Task: estimate the rev-vdW-DF2 on r²SCAN+rVV10 geometries result for one CO2 molecule in amorphous SiO<sub>2</sub> with one OH group per six Si atoms (Si<sub>36</sub>O<sub>75</sub>H<sub>6</sub> model) (at one cell's lowest site, centred 2.77 Å from the nearest atom of the undisturbed glass, closest contact O to H 2.69 Å) (remark: not checked against measurements; the glass is a bond-switching model).
Answer: solution energy (relative to the free gas, negative if bound) -0.31 eV

Q: What does PBEsol ΔSCF on r²SCAN+rVV10 geometries give for a C atom (in C5H5; bonded to H and 2 C, and to Si of the surface) of reacted MgCp2 (split into C5H5Mg (on Ni) and C5H5 (on Ni and Si)) on clean (010)-oriented NiSi surface (Pnma convention, b shorter than a and c) (coverage 0.89 per nm²) (remark: its lab check passed, but had no case like this; the thin slab distorts; the surface is metastable, as it has a lower form; other products may be lower)?
A: The C 1s core-level binding energy (CLBE, Fermi-level reference, aligned to one measured peak) is 284.43 eV.